DFT results

Task: estimate the harmonic transition-state theory on r2SCAN+rVV10//rev-vdW-DF2 result for the reaction HI* → H* + I* on Mo(110) precovered with 2.3 acac per nm² (1.75 nm² cell, acac: acetylacetonate) (remark: the same calculation in rev-vdW-DF2 missed its lab check on clean surfaces' barriers; the layer rearranges into a higher form than its reference, and a lower one may exist; the layer has a lower arrangement that the search missed; the saddle is mainly another motion than the bond's breaking).
Answer: log10 of the reverse rate constant in s⁻¹ at 300 °C, per site at unit coverages -15.9

Task: estimate the harmonic transition-state theory on rev-vdW-DF2 result for the elementary step MoCl₅* + SiI₃* → MoCl₄* + SiClI₃* on Si-terminated Mo₅Si₃(110) (remark: this method missed its lab check on barriers; a bond is so stretched that an adsorbate may be little more than its pieces; the saddle has no imaginary mode on a rigid slab; further bonds break past the saddle).
Answer: log10 of the reverse rate constant in s⁻¹ at 300 °C, per site at unit coverages -3.7

Task: estimate the harmonic transition-state theory on r2SCAN+rVV10//rev-vdW-DF2 result for the reaction SiHSi* → SiH* + Si* on Rh(100) (remark: the same calculation in rev-vdW-DF2 missed its lab check on barriers).
Answer: log10 of the reverse rate constant in s⁻¹ at 300 °C, per site at unit coverages 1.5